Computed values

Bi4GeTe7 [P-3m1] | SCAN | lattice constant a 4.365 Å | lattice constant c 24.441 Å [measured: a = 4.352 Å (hexagonal)]
spinel zinc ferrite | r2SCAN+rVV10 | lattice constant a 8.400 Å [measured: a = 8.442 Å (spinel, powder, fine-grained, crystallites about 60 nm)]
1:2 ordered perovskite barium magnesium tantalate | HSEsol | lattice constant a 5.725 Å | lattice constant c 7.037 Å [measured: a = 5.774, c = 7.095 Å (perovskite, ceramic)]
α-tungsten monoboride | r2SCANh | lattice constant a 3.121 Å | lattice constant c 16.885 Å [measured: a = 3.115, c = 16.92 Å (α-MoB type, tetragonal)]